{"compound": "BF3 on freestanding 1L-WSe2", "system": "coverage 0.66 per nm², intact", "method": "rev-vdW-DF2//r²SCAN+rVV10", "remark": "not checked against measurements", "adsorption energy, negative when adsorption is favourable [eV]": -0.19}
{"compound": "the gas-phase abstraction Ru(cod)(CO)3 + O → Ru(cyclo[CH2CH2CHCHCH2CHCHCH])(CO)3 + OH", "system": "cod: 1,5-cyclooctadiene", "method": "r²SCAN-D4//ωB97X-D3(BJ)", "remark": "the same calculation in ωB97M-V missed its lab check on activation energies; the saddle lies below the separated products", "activation enthalpy ΔH‡ at 298 K for the triplet pathway from isolated reactants [kJ/mol]": -133.1}
{"compound": "bond-breaking step (CH3)3CNH2* → CH3C(CH2)(CH3)NH2* + H* on bromine-precovered molybdenum (110), 5.3 Br nm⁻²", "system": "1.12 nm² cell", "method": "RPBE//rev-vdW-DF2", "remark": "the layer rearranges into a higher form than its reference, and a lower one may exist; the reactant is unbound in this method, so this means little", "Ea from the adsorbed reactant [eV]": 1.27}
{"compound": "H in an interstitial site at the (10-12) twin boundary of WC-structured TaN", "system": "one solute atom per 0.69 nm²", "method": "RPBE", "remark": "not checked against measurements", "effect of solute on work of separation, per solute atom, Rice-Wang (positive = cohesion-enhancing, negative = embrittling), ground-state solute site on either fracture surface [eV]": -1.10}
{"compound": "CH2CH2OH adsorbed on the (111) surface of Rh precovered with 2.5 Me-amd per nm²", "system": "1.57 nm² cell, Me-amd: N,N'-dimethylacetamidinate", "method": "r²SCAN+rVV10//rev-vdW-DF2", "remark": "the same calculation in rev-vdW-DF2 missed its lab check on clean surfaces; the slab's lower magnetic state isn't used; the clean surface's cell may differ in width", "change in adsorbate binding energy from the clean surface (positive = weakened, negative = strengthened) [eV]": 0.10}
{"compound": "gaseous MgH(NEtMe)", "system": "name: (ethylmethylamido)hydridomagnesium", "method": "binary-encounter-Bethe (BEB) theory on G0W0 levels//ωB97X-D3(BJ)", "remark": "not checked against measurements", "total electron impact ionisation cross-section at 8 eV [Å²]": 0.0629, "total electron impact ionisation cross-section at 10 eV [Å²]": 0.507, "total electron impact ionisation cross-section at 12 eV [Å²]": 1.33, "total electron impact ionisation cross-section at 15 eV [Å²]": 3.11, "total electron impact ionisation cross-section at 20 eV [Å²]": 6.58, "total electron impact ionisation cross-section at 30 eV [Å²]": 11.3}
{"compound": "OH-terminated amorphous SiO2 (4.1 OH nm⁻²)", "system": "band of the bend of OH bonded to Si (mixed with the Si-O stretch of OH bonded to Si; 3 modes per cell) at the reacting site after the step O-H* + O-HfBr3* → (O)2HfBr2* + HBr (earlier: HfBr4 binds at O-H and loses Br as HBr), 1.5 nm² cell", "method": "r²SCAN+rVV10", "remark": "not checked against measurements; one small patch, and a learned potential made the glass; the product may have lower forms; less sure, as it couples to atoms that were held", "IIR per cell (E ⊥ surface) [km/mol]": 83}
{"compound": "clean (11-20) surface of the 4H polytype of SiC", "system": "Si atom (in ClH2Si; bonded to 2 H and Cl, and to C of the surface) of reacted SiH2Cl2 (split into ClH2Si (on C and Si) and Cl (on Si)), coverage 0.93 per nm²", "method": "r²SCAN on r²SCAN+rVV10 geometries", "remark": "other products may be lower", "Bader charge on Si in the ground state [e]": 2.67, "QTAIM charge of Si in the presence of the core hole, including the hole's charge [e]": 1.68, "ΔN_Bader of the adsorbate (core-hole state minus ground state, overestimates charge transfer)": 0.83}
{"compound": "GaN(10-10) surface without adsorbates", "system": "recoil ejection of N from the surface, kick along the outward normal to the N atom, which has 3 N-Ga bonds to the surface and is outermost, 0.99 nm² cell at 0 K, one trajectory after a recoil of 8.135 eV", "method": "r²SCAN molecular dynamics", "N restoring force (t = 68.63 fs) [eV/Å]": 0.45, "N restoring force (t = 87.64 fs) [eV/Å]": 0.20}
{"compound": "diamond-cubic germanium", "space_group": "Fd-3m, #227", "system": "defect pair of P on a lattice site and B on a lattice site (P_{Ge}–B_{Ge}), at the measured lattice, charge 0, C3v symmetry, local vibrational mode: the 2nd highest of 4, mainly a stretch of P-B", "method": "r²SCAN", "harmonic wavenumber ν̃ [1/cm]": 501, "harmonic wavenumber for a supercell of 64 lattice sites with single-k-point sampling [1/cm]": 490, "harmonic local-mode frequency with boron-10 substituted for the defect's boron-11 atom [1/cm]": 522}
{"compound": "ruthenium monosilicide", "space_group": "Pm-3m, #221", "system": "vacancy-mediated Pt diffusion, on Ru's site, paired with a vacancy of Ru", "method": "PBEsol on r²SCAN geometries", "remark": "the same calculation in r2SCAN missed its lab check; may not be converged with the cell's size; an upper bound", "diffusion activation energy at constant vacancy concentration [eV]": 3.63}
{"compound": "HfZrO4", "space_group": "Pc", "system": "Y on Zr's site next to a vacancy of O, on the O site with 1 Hf + 2 Zr neighbours at a mean 2.11 Å, net spin 0 μB at charge +1 and 1 μB at charge 0", "method": "HSE06", "remark": "such values missed their lab check", "Franck–Condon relaxation energy in charge state +1 after a vertical transition from charge state 0 [eV]": 1.16, "mean number of phonons emitted (Huang–Rhys factor) on relaxing in charge state +1 from the charge 0 geometry": 35, "effective harmonic phonon energy of the q = +1 potential energy curve in the +1/0 configuration coordinate diagram [meV]": 28, "Franck–Condon relaxation energy in charge state 0 after a vertical transition from charge state +1 [eV]": 1.18, "mean number of phonons emitted (Huang–Rhys factor) on relaxing in charge state 0 from the charge +1 geometry": 34, "effective harmonic phonon energy of the q = 0 potential energy curve in the +1/0 configuration coordinate diagram [meV]": 29}
{"compound": "boron nitride", "system": "PKA on the N sublattice, hexagonal BN structure, bonded to 3 B, 192-atom cell at 0 K, at r2SCAN+rVV10's lattice, kicked along [0 -1 1 0.32], 63° from pointing at a bonded neighbour, on a line that passes 1.2 Å from the B atom 2.6 Å ahead, one trajectory after a recoil of 24.8 eV", "method": "r²SCAN molecular dynamics", "PE at 27.12 fs, referenced to the perfect lattice [eV]": 19.96, "PE at 38.7 fs, referenced to the perfect lattice [eV]": 18.60, "PE at 58.19 fs, referenced to the perfect lattice [eV]": 18.41, "PE at 86.5 fs, referenced to the perfect lattice [eV]": 17.63, "PE at 129.66 fs, referenced to the perfect lattice [eV]": 15.58}
{"compound": "hexagonal-phase La2O3(0001), bare", "system": "band of the torsion of CH3 bonded to N (mixed with the skeletal bend at N bonded to two C and two La; one mode per cell) at the reacting site after the step SiMe3(NMe2) → SiMe3* + NMe2*, 1.2 nm² cell", "method": "rev-vdW-DF2", "remark": "not checked against measurements; the product may have lower forms; less sure, as it couples to atoms that were held", "IIR per cell (E ⊥ surface) [km/mol]": 0.7}
{"compound": "fourth intermediate in the aqueous cleavage of the Si-O bond of Si(OH)F2-OSi(OH)3 (a cluster model of SiO2) by two HF", "system": "3 further explicit waters, etchant at 1 mol/L, its parts already together, associative path; at this point: adduct", "method": "B3LYP-D4/C-PCM", "d(Si–O) for the bond to the leaving group [Å]": 1.909}
{"compound": "vacuum-separated ZrO2 (-111) slab containing 6 cation layers and constructed from the monoclinic structure (space group P21/c)", "system": "2×1 cell, bare, doped with 2 Al for Zr and 1 O vacancy per 89 Å² cell, dopants in the outermost cation layer", "method": "r²SCAN+rVV10", "remark": "not checked against measurements", "dopant solution energy with corundum Al2O3 and monoclinic ZrO2 as reservoirs [eV per Al]": 0.687, "change in E_vac(dopant side) − E_vac(far side) due to doping [eV]": -0.39}